Calculated properties

crystal	space group	theory	remark	result
Ir₂Rh₃Ag	P3m1, #156	PET-OMat-S (machine-learned potential)	-	G_VRH 85.51 GPa; VRH Young's modulus 227.2 GPa; elastic stiffness c11 393.0 GPa; elastic stiffness c12 152.6 GPa; elastic stiffness c13 137.5 GPa; elastic stiffness c33 354.2 GPa
Cs₂KRbTe₆	Cm, #8	DFT (PBEsol)	-	G_VRH 9.15 GPa; VRH Young's modulus 23.07 GPa; Poisson's ratio νH in the Hill approximation 0.261; aggregate compressional wave velocity VP 2.436 km s⁻¹; transverse wave speed cT in a polycrystalline solid 1.386 km s⁻¹
BaMn2F6	P-31m	MACE-MPA-0 (machine-learned potential)	-	G_VRH 19.37 GPa; VRH Young's modulus 52.05 GPa; elastic stiffness c11 86.75 GPa; elastic stiffness c12 51.36 GPa; elastic stiffness c13 40.29 GPa; elastic stiffness c33 69.07 GPa
Ag₆Si	P4/mmm, #123	PET-OMat-S (machine-learned potential)	-	G_VRH 22.21 GPa; VRH Young's modulus 60.99 GPa; elastic stiffness c11 99.03 GPa; elastic stiffness c12 66.27 GPa; elastic stiffness c13 72.11 GPa; elastic stiffness c33 102.3 GPa
Cu₂CdSiSe₂Te₂	Fmm2, #42	MACE-MPA-0 (machine-learned potential)	-	G_VRH 18.72 GPa; VRH Young's modulus 49.88 GPa; Poisson's ratio νH in the Hill approximation 0.332; aggregate compressional wave velocity VP 3.704 km s⁻¹; transverse wave speed cT in a polycrystalline solid 1.857 km s⁻¹; Debye temperature from elastic constants 209.3 K
LuHfNi₂Ga₄	Amm2, #38	MACE-MPA-0 (machine-learned potential)	-	G_VRH 62.21 GPa; VRH Young's modulus 158.5 GPa; Poisson's ratio νH in the Hill approximation 0.274; aggregate compressional wave velocity VP 4.513 km s⁻¹; transverse wave speed cT in a polycrystalline solid 2.519 km s⁻¹; Debye temperature from elastic constants 332.2 K
ordered ZnSe₀.₁₂₅Te₀.₈₇₅	Pmm2, #25	PET-OMat-S (machine-learned potential)	-	G_VRH 20.85 GPa; VRH Young's modulus 54.00 GPa; Poisson's ratio νH in the Hill approximation 0.295; aggregate compressional wave velocity VP 3.646 km s⁻¹; transverse wave speed cT in a polycrystalline solid 1.967 km s⁻¹; Debye temperature from elastic constants 213.3 K
La₄GeP₂Se	Imma, #74	PET-OMat-S (machine-learned potential)	-	G_VRH 34.06 GPa; VRH Young's modulus 86.83 GPa; largest normal-mode wavenumber at the simulation cell's Brillouin-zone center 248.1 cm-1; relative energy vs. P2/m ordering 0.256 meV per atom; Poisson's ratio νH in the Hill approximation 0.275; aggregate compressional wave velocity VP 4.431 km s⁻¹
LaO₂	Fm3̄m, #225	AM05	doubtful: the cell is unstable against strain in DFT	G_VRH 21.36 GPa; VRH Young's modulus 60.53 GPa; elastic stiffness c11 127.0 GPa; elastic stiffness c12 118.4 GPa; elastic stiffness c44 52.21 GPa; Poisson's ratio νH in the Hill approximation 0.417
ZrAuIn	P4̄2m, #111	PET-OMAD-S (machine-learned potential)	-	G_VRH 28.52 GPa; VRH Young's modulus 78.29 GPa; largest normal-mode wavenumber at the simulation cell's Brillouin-zone center 199.4 cm-1; relative energy vs. F4̄3m ordering 237.6 meV per atom; Poisson's ratio νH in the Hill approximation 0.373; aggregate compressional wave velocity VP 3.786 km s⁻¹
CrMn₂Ir	Fm3̄m, #225	DFT (PBEsol)	doubtful: the cell is unstable against strain in DFT	G_VRH 81.51 GPa; VRH Young's modulus 212.9 GPa; elastic stiffness c11 239.5 GPa; elastic stiffness c12 154.6 GPa; elastic stiffness c44 125.9 GPa; Poisson's ratio νH in the Hill approximation 0.306
Au₃Ag₄	Immm, #71	EAM (force field)	-	G_VRH 34.33 GPa; VRH Young's modulus 94.58 GPa; Poisson's ratio νH in the Hill approximation 0.378; aggregate compressional wave velocity VP 3.474 km s⁻¹; transverse wave speed cT in a polycrystalline solid 1.541 km s⁻¹; Debye temperature from elastic constants 202.2 K
Zr7Mn2	C2/m	PET-OMat-S (machine-learned potential)	-	G_VRH 34.61 GPa; VRH Young's modulus 93.22 GPa; Poisson's ratio νH in the Hill approximation 0.347; aggregate compressional wave velocity VP 4.638 km s⁻¹; transverse wave speed cT in a polycrystalline solid 2.246 km s⁻¹; Debye temperature from elastic constants 276.3 K
W₂CoNiAl₄	P4mm, #99	PET-OMat-S (machine-learned potential)	-	G_VRH 73.24 GPa; VRH Young's modulus 193.4 GPa; elastic stiffness c11 341.8 GPa; elastic stiffness c12 79.67 GPa; elastic stiffness c13 146.0 GPa; elastic stiffness c33 206.1 GPa
Ca₃HgO	Pm3̄m, #221	optB86b-vdW	doubtful	G_VRH 36.53 GPa; VRH Young's modulus 89.86 GPa; elastic stiffness c11 92.81 GPa; elastic stiffness c12 36.75 GPa; Poisson's ratio νH in the Hill approximation 0.230; aggregate compressional wave velocity VP 4.533 km s⁻¹
InB3N4	Cm	GFN1-xTB (tight binding)	doubtful: it relaxed to a cell whose proportions differ from the given one's by over 8%	G_VRH 41.09 GPa; VRH Young's modulus 106.3 GPa; Poisson's ratio νH in the Hill approximation 0.293; aggregate compressional wave velocity VP 6.332 km s⁻¹; transverse wave speed cT in a polycrystalline solid 3.425 km s⁻¹; Debye temperature from elastic constants 496.4 K
PuSb	P6₃/mmc, #194	MACE-MPA-0 (machine-learned potential)	-	G_VRH 21.19 GPa; VRH Young's modulus 55.58 GPa; energy difference ΔE with respect to the Pm3̄m phase 70.59 meV per atom; Poisson's ratio νH in the Hill approximation 0.312; aggregate compressional wave velocity VP 2.843 km s⁻¹; transverse wave speed cT in a polycrystalline solid 1.487 km s⁻¹
Co₃Pt₂Ni₃	R3m, #160	EAM (force field)	-	G_VRH 58.45 GPa; VRH Young's modulus 158.5 GPa; elastic stiffness c11 281.1 GPa; elastic stiffness c12 147.9 GPa; elastic stiffness c13 125.2 GPa; elastic stiffness c33 289.0 GPa
Cu₂ZnZrSe₄	Aem2, #39	PET-OMat-S (machine-learned potential)	-	G_VRH 12.15 GPa; VRH Young's modulus 33.84 GPa; largest normal-mode wavenumber at the simulation cell's Brillouin-zone center 265.9 cm-1; relative energy vs. I4̄2m ordering 59.27 meV per atom; Poisson's ratio νH in the Hill approximation 0.393; aggregate compressional wave velocity VP 3.626 km s⁻¹
FePd₈Cu₂	C2/m, #12	EAM (force field)	-	G_VRH 50.97 GPa; VRH Young's modulus 140.0 GPa; Poisson's ratio νH in the Hill approximation 0.373; aggregate compressional wave velocity VP 4.760 km s⁻¹; transverse wave speed cT in a polycrystalline solid 2.140 km s⁻¹; Debye temperature from elastic constants 297.9 K
Co₂PtNi₃	P3m1, #156	EAM (force field)	-	G_VRH 63.83 GPa; VRH Young's modulus 171.1 GPa; elastic stiffness c11 282.6 GPa; elastic stiffness c12 136.9 GPa; elastic stiffness c13 116.0 GPa; elastic stiffness c33 300.1 GPa
B₃P₂As	Pmm2, #25	PET-OMat-S (machine-learned potential)	-	G_VRH 136.9 GPa; VRH Young's modulus 310.4 GPa; Poisson's ratio νH in the Hill approximation 0.134; empirically estimated Vickers hardness 20.67 GPa; aggregate compressional wave velocity VP 9.281 km s⁻¹; transverse wave speed cT in a polycrystalline solid 6.035 km s⁻¹
Ca₄Ag₄Bi₃Sb	I4mm, #107	PET-OMAD-S (machine-learned potential)	-	G_VRH 20.65 GPa; VRH Young's modulus 53.71 GPa; elastic stiffness c11 69.32 GPa; elastic stiffness c12 26.52 GPa; elastic stiffness c13 34.56 GPa; elastic stiffness c33 75.96 GPa
PtRuNi₂Al₄	Amm2, #38	MACE-MPA-0 (machine-learned potential)	-	G_VRH 72.99 GPa; VRH Young's modulus 193.2 GPa; Poisson's ratio νH in the Hill approximation 0.324; aggregate compressional wave velocity VP 5.821 km s⁻¹; transverse wave speed cT in a polycrystalline solid 2.971 km s⁻¹; Debye temperature from elastic constants 420.5 K